r²SCAN run on c-silicon, Hᵢ–Oᵢ pair, charge -1, Cs symmetry, local vibrational mode: the 3rd highest of 5, a bend or wag of H across its bond to Si (remark: less sure, as it changed much in a smaller cell) finished: mode kinetic energy fraction on the defect H = 0.97, angle between ⟨110⟩ and the displacement of the defect H atom = 0 °
r²SCAN run on 4H-silicon carbide, N_C–Hᵢ pair, 4H polytype, charge 0, Cs symmetry, local vibrational mode: the 4th highest of 4, in a phonon gap finished: mode kinetic energy fraction on the defect N = 0.66, fraction of the mode's kinetic energy on a Si atom 1.84 Å from the defect's N atom = 0.09, fraction of the mode's kinetic energy on a Si atom 1.85 Å from the defect's N atom = 0.07, angle between the c axis and the displacement of the defect N atom = 36 °